Calculated properties

Formula	Case	Functional	Remark	C_Q(¹¹⁵In) [MHz]	Asymmetry parameter of the nuclear quadrupole interaction
amorphous InGaZnO4 of low density (5.53 g/cm³)	In atom (bonded to 5 O; 3.89 Å from the defect) at an O vacancy holding two H (charge +2; as one H on metal and a hydroxyl; the missing O was bonded to 1 In, 1 Ga and 1 Zn; nearest metals Zn at 1.9 Å, In at 2.1 Å, Ga at 2.7 Å, Zn at 3.4 Å and Zn at 3.4 Å)	DFT-r2SCAN	such values missed their lab check, which had only other elements; a learned potential made the glass; the sign means little, as η is near 1	244	0.98